| Compound | System | Method | Remark | Lower limit of log10 of the uptake rate on Pt(111) over that on HfO2 (150 °C) | Upper limit of log10 of the uptake rate on Pt(111) over that on HfO2 (150 °C) |
|---|---|---|---|---|---|
| bare Pt(111) versus amorphous HfO2 with 6.7 OH per nm² | initial uptake of tetrakis(dimethylamido)hafnium after the inhibitor trimethoxy(propyl)silane (100 Pa; a full layer wherever it stays), precursor at 10 Pa | transition-state theory on r2SCAN+rVV10 (no better than guessing on published processes) | this method missed its lab check on sticking probabilities; first steps on ideal surfaces, not a film's selectivity; one patch of a glass that a learned potential made; the limits are for a further step that takes 1 s or no time; this approach missed its lab check on selectivity; uptake on Pt(111) is rough | 7.8 | 19.6 |